Task: estimate the r2SCAN with semicore states result for a Ga atom (bonded to 4 O at 1.82 to 1.86 Å) in glassy InGaZnO4 (quenched sample no. 3, free of defects) (remark: such values missed their lab check; a learned potential made the glass; the sign means little, as η is near 1).
Answer: ⁷¹Ga quadrupole coupling constant (C_Q) -14.9 MHz